Simulation summary

| Crystal | Case | Method | N-N distance in the transition state (breaking bond) [Å] | Magnitude of the transition state's imaginary frequency (rigid slab) [cm-1] | Net Bader charge on the adsorbate in the transition state [e] | Zero-point correction to the forward barrier [eV] |
|---|---|---|---|---|---|---|
| the reaction N2H4* → 2 NH2* on Ru(0001) precovered with 1.3 (EtCp) per nm² | 1.59 nm² cell | rev-vdW-DF2 | 1.86 | 413 | -0.13 | -0.10 |